DFT results

DFT-HSE06 predicts that tetragonal (P42/nmc) HfO2 with Al on 6.25% of the cation sites and F on 3.12% of the anion sites (stress-free, one quasi-random Hf30Al2O62F2 cell) (remark: not checked against measurements; the tetragonal cell is distorted, and is tetragonal only on average) has a minimum pseudocubic lattice parameter of 5.056 Å, an intermediate pseudocubic lattice parameter of 5.064 Å and a largest pseudocubic lattice parameter of 5.207 Å.
DFT (LDA) predicts that Hf0.5Zr0.5O2 with the monoclinic P21/c structure, Pb acceptors on 3.12% of the cation sublattice, O-site vacancies (1.56%) providing charge compensation (fully relaxed, single Zr16Hf15PbO63 SQS) (remark: not checked against measurements) has a minimum pseudocubic lattice parameter of 5.058 Å, an intermediate pseudocubic lattice parameter of 5.182 Å and a largest pseudocubic lattice parameter of 5.224 Å.
DFT-r2SCAN gives non-polar orthorhombic (Pbcn) HfO2 with Pb on 3.12% of the cation sites and compensating vacancies on 1.56% of the O sites (stress-free, one quasi-random Hf31PbO63 cell) (remark: not checked against measurements) a minimum pseudocubic lattice parameter of 4.914 Å, an intermediate pseudocubic lattice parameter of 5.229 Å and a largest pseudocubic lattice parameter of 5.736 Å.
DFT-PBEsol predicts that antipolar orthorhombic (Pbca) HfO2 with Al on 12.5% of the cation sites, Ge on 6.25% of the cation sites and compensating vacancies on 3.12% of the O sites (stress-free, one quasi-random Hf26Al4Ge2O62 cell) (remark: not checked against measurements) has a minimum pseudocubic lattice parameter of 4.988 Å, an intermediate pseudocubic lattice parameter of 5.025 Å and a largest pseudocubic lattice parameter of 5.132 Å.
DFT-PBEsol gives Hf0.5Zr0.5O2 (polar orthorhombic Pca2₁) doped with Sc on 6.25% of the cation sublattice and charge-balanced by vacancies on 1.56% of O sites (lattice-matched to the polar phase's (001) plane under +3% biaxial strain, own minimum-energy orientation, cation disorder from a single Hf15Zr15Sc2O63 SQS) (remark: not checked against measurements) a minimum pseudocubic lattice parameter of 4.942 Å, an intermediate pseudocubic lattice parameter of 5.185 Å and a largest pseudocubic lattice parameter of 5.390 Å.
DFT (LDA) predicts that antipolar orthorhombic (Pbca) HfO2 (clamped to the polar phase's (111) plane at -2% biaxial strain, in its own lowest orientation) (remark: not checked against measurements) has a minimum pseudocubic lattice parameter of 4.919 Å, an intermediate pseudocubic lattice parameter of 4.965 Å and a largest pseudocubic lattice parameter of 5.138 Å.
r2SCAN+rVV10 gives Si-alloyed polar Pca2₁ HfO2 with Si on 6.25% of cation sites (lattice-matched to the polar phase's (001) plane under 0% biaxial strain, own minimum-energy orientation, cation disorder from a single Hf30Si2O64 SQS) (remark: not checked against measurements) a minimum pseudocubic lattice parameter of 4.988 Å, an intermediate pseudocubic lattice parameter of 5.017 Å and a largest pseudocubic lattice parameter of 5.270 Å.
DFT-r2SCAN gives Hf0.5Zr0.5O2 with the monoclinic P21/c structure, Ba acceptors on 3.12% of the cation sublattice, O-site vacancies (1.56%) providing charge compensation (lattice-matched to the polar phase's (111) plane under +3% biaxial strain, own minimum-energy orientation, cation disorder from a single Zr16Hf15BaO63 SQS) (remark: not checked against measurements) a minimum pseudocubic lattice parameter of 5.007 Å, an intermediate pseudocubic lattice parameter of 5.189 Å and a largest pseudocubic lattice parameter of 5.361 Å.
DFT-r2SCAN gives monoclinic (P21/c) HfO2 with Al on 6.25% of the cation sites and Ta on 6.25% of the cation sites (stress-free, one quasi-random Hf28Al2Ta2O64 cell) (remark: not checked against measurements) a minimum pseudocubic lattice parameter of 5.087 Å, an intermediate pseudocubic lattice parameter of 5.124 Å and a largest pseudocubic lattice parameter of 5.298 Å.
DFT-r2SCAN predicts that vacancy-compensated antipolar Pbca-ZrO2 (6.25 cation% Al, 6.25 cation% Ga, 3.12% of O sites vacant) (fully relaxed, single Zr28Al2Ga2O62 SQS) (remark: not checked against measurements) has a minimum pseudocubic lattice parameter of 5.045 Å, an intermediate pseudocubic lattice parameter of 5.073 Å and a largest pseudocubic lattice parameter of 5.201 Å.
DFT (LDA) gives polar Pca2₁ orthorhombic ZrO2 (coherent with the (111) plane of the polar phase at +1% biaxial strain, in its own most stable orientation) (remark: not checked against measurements) a minimum pseudocubic lattice parameter of 5.035 Å, an intermediate pseudocubic lattice parameter of 5.046 Å and a largest pseudocubic lattice parameter of 5.237 Å.
DFT-PBEsol predicts that ZrO2 with the monoclinic P21/c structure, Y acceptors on 6.25% of the cation sublattice, O-site vacancies (1.56%) providing charge compensation (lattice-matched to the polar phase's (001) plane under 0% biaxial strain, own minimum-energy orientation, cation disorder from a single Zr30Y2O63 SQS) (remark: not checked against measurements) has a minimum pseudocubic lattice parameter of 5.066 Å, an intermediate pseudocubic lattice parameter of 5.265 Å and a largest pseudocubic lattice parameter of 5.313 Å.